Compound, Symmetry, Method, Remark, "Energy of mixing ΔE_mix (reference states: K2OsO2Cl4 and K2OsO2Br4, both in space group I4/mmm) [meV atom⁻¹]"
OsK2O2Br2Cl2, "Fmmm, No. 69", LDA, doubtful: the cell and its end members may not have kept one structure, 0.540
K2OsO2Br3Cl, Fmm2, MS0, doubtful: the cell and its end members may not have kept one structure, 2.898